crystal; symmetry; functional; remark; result
K2Cu2SSe; Amm2; r2SCAN+D3(BJ)-ATM; -; harmonic average of the effective mass of holes over crystal directions 0.564 m_e
AgHgInSe3; Cm; AK13; doubtful; harmonic average of the effective mass of holes over crystal directions 0.255 m_e
CsNa2BN2; I4/mmm; SCAN; -; harmonic average of the effective mass of holes over crystal directions 3.028 m_e
Au2Al2Se3Te; C2; r²SCAN; doubtful; harmonic average of the effective mass of holes over crystal directions 0.569 m_e
RbGaSbH; P3m1; r²SCAN; -; harmonic average of the effective mass of holes over crystal directions 0.135 m_e
Rb5K3S4; Pm; r²SCAN; -; harmonic average of the effective mass of holes over crystal directions 1.930 m_e
Li2HgBr2I2; P1; TM; doubtful; harmonic average of the effective mass of holes over crystal directions 1.069 m_e
CaSr3S4; P4/mmm; GGA-PBEsol; -; "harmonic average of the effective mass of holes over crystal directions 0.496 m_e; Hill-averaged shear modulus G_H 35.88 GPa; Young's modulus E in the Hill approximation 88.37 GPa; C11 99.82 GPa; C12 45.11 GPa"